First-principles data

Q: What does HSE06 ΔSCF on r2SCAN+rVV10 geometries give for a surface Mg atom (bonded to 5 O; 2.2 Å below the adsorbate-free surface's top heavy atom) beside intact adsorbed TaCl5 on clean MgO(100) surface (coverage 0.71 per nm²) (remark: its lab check passed, but had no case like this; a bond of the surface opens)?
A: The ΔBE(Mg 2p3/2) vs. the substrate peak is 0.44 eV.

Q: What does r2SCAN ΔSCF on r2SCAN+rVV10 geometries give for a Mg atom (in C5H5Mg; bonded to 5 C, and to 2 Si of the surface) of the adsorbed product of the step MgCp2 → Mg(C5H5)* + C5H5* on bare Si(100), with buckled dimers (p(2×2)) (coverage 0.85 per nm²) (remark: not checked against measurements; the product may have lower forms)?
A: The Mg 2p3/2 core-level shift vs. Mg bonded to 10 C in gas-phase magnesocene is -1.48 eV, the initial-state part of the Mg 2p3/2 shift (relative to Mg bonded to 10 C in gaseous MgCp2) is 0.78 eV and the final-state (screening) part of the Mg 2p3/2 shift (relative to Mg bonded to 10 C in gaseous MgCp2) is -2.26 eV.

Q: What does PBEsol ΔSCF on r2SCAN+rVV10 geometries give for a Mg atom (in C5H5Mg; bonded to 5 C, and to 2 O of the surface) of the adsorbed product of the step O-H* + MgCp2 → O-Mg(C5H5)* + CpH on Ge(100)-(2×1) with every dimer capped by one OH and one H, the OH groups aligned on one side of the row (coverage 0.78 per nm²) (remark: not checked against measurements; the product may have lower forms)?
A: The Mg 2p3/2 core-level shift vs. Mg bonded to 10 C in gas-phase magnesocene is -1.58 eV.